LiAlTiO4 (space group Imma, orthorhombic) by r2SCAN → density 3.55 g/cm³, energy above competing phases 39 meV/atom, cohesive energy 6.13 eV/atom
LiTlI4 (space group C2, monoclinic) by PBE → density 2.95 g/cm³, energy above competing phases 48 meV/atom, cohesive energy 2.07 eV/atom
Sr2CaCr2O5 (space group Immm, orthorhombic) by r2SCAN → volume 13.7 Å³ per atom
raspite (PbWO4) (space group P21/c, monoclinic) by DD-r2SCANH with spin-orbit coupling → excess of the least direct gap over the band gap by DD-r2SCANH 0.03 eV